r2SCAN predicts that AlW2Nb3 [P4/mmm] has a ρλ figure of merit for c-axis transport of 14.43 10⁻¹⁶ Ω m².
PBEsol predicts that LaNi3Zn2 [P6/mmm] has a ρλ figure of merit for c-axis transport of 8.405 10⁻¹⁶ Ω m².
r2SCAN gives ZnTaSi2 [P4/mmm] a ρλ figure of merit for c-axis transport of 5.957 10⁻¹⁶ Ω m².
r2SCAN predicts that Cu2LaBaSb2 [P-3m1] (remark: doubtful) has a ρλ figure of merit for c-axis transport of 2303 10⁻¹⁶ Ω m².
PBEsol gives BaNiGe [P4/nmm] (remark: doubtful: two programs disagree under PBEsol) a ρλ figure of merit for c-axis transport of 58.98 10⁻¹⁶ Ω m².
r2SCAN gives GaIr2TiLa [I-4m2] a ρλ figure of merit for c-axis transport of 27.59 10⁻¹⁶ Ω m².
r2SCAN gives AgPtBa2N [P4/mmm] a ρλ figure of merit for c-axis transport of 15.59 10⁻¹⁶ Ω m².
PBEsol gives CuAuV3 [I4mm] (remark: doubtful) a ρλ figure of merit for c-axis transport of 14.38 10⁻¹⁶ Ω m².
PBEsol predicts that BaAuCuGe2 [I-4m2] has a ρλ figure of merit for c-axis transport of 12.51 10⁻¹⁶ Ω m².
PBEsol predicts that VTa [P4/nmm] (2 + 2 superlattice) has a ρλ figure of merit for c-axis transport of 4.726 10⁻¹⁶ Ω m².
optB88-vdW predicts that PdLiH [P4/mmm] has a ρλ figure of merit for c-axis transport of 14.72 10⁻¹⁶ Ω m².
r2SCAN predicts that Co2NbB2 [I4/mmm] has a ρλ figure of merit for c-axis transport of 5.367 10⁻¹⁶ Ω m².